Simulation summary

1. O vacancy with added F near the Al2O3/In0.5Ga0.5As(110) interface, a-Al2O3 region, distance d = 0.3 Å from interface 1, Al2O3 on the top In0.5Ga0.5As(110) face: r2SCAN (remark: one site in one model; includes a wider rearrangement of the stack; the carrier is trapped on other atoms nearby; not checked against measurements) fluorine binding energy (positive when bound, relative to the free atom) for a charge-conserving reaction at q = +1 4.83 eV
2. SiO2 on strained Si0.5Ge0.5(001), lattice-matched in-plane to Si, Si dangling bond (backed by two Si and one Ge, a model of the Pb1 centre) with added F near the interface, within Si0.5Ge0.5, 1.0 Å from interface no. 1: r2SCAN (remark: one site in one model; the site was built around H, so may be tight; a lower structure may be missing; not checked against measurements) fluorine binding energy (positive when bound, relative to the free atom) for a charge-conserving reaction at q = 0 5.50 eV, F BE w.r.t. isolated atom (Fermi level at Si0.5Ge0.5 VB maximum, positive = bound) 5.50 eV, binding energy relative to an isolated F atom with the Fermi level at midgap of Si0.5Ge0.5 (positive = bound) 5.50 eV, F binding energy relative to the gas-phase atom (positive when bound, electron chemical potential at the Si0.5Ge0.5 CBM) 5.39 eV